Computed values

Crystal; System; Functional; Remark; Initial-state In 1s binding-energy shift (relative to its element's mean in the defect-free film) [eV]; Initial-state In 1s binding-energy shift (relative to the same atom without the defect) [eV]
reduced-density amorphous InGaZnO4 (ρ = 5.24 g cm⁻³); "In atom (bonded to 5 O; 2.66 Å from the defect) at interstitial H (charge +1; as a hydroxyl; nearest metals Ga at 2.5 Å, Ga at 2.6 Å, Zn at 2.6 Å, In at 2.7 Å and Ga at 2.9 Å)"; r2SCAN; "not checked against measurements; a learned potential made the glass; without the cell's charged background, about 0.2 eV higher per unit of positive charge; with the core hole its sign may differ"; 0.21; 0.24